* missing O atom with Cl added, near the boundary of amorphous HfO₂ on amorphous In₂O₃, depth in a-HfO₂ = 1.0 Å, relative to interface 1: HISS (remark: one site in one model; shallow levels aren't counted; includes a wider rearrangement of the stack) stable charge with the Fermi level at the VBM of amorphous In2O3 3 e, stable charge with the Fermi level at the CBM of amorphous In2O3 1 e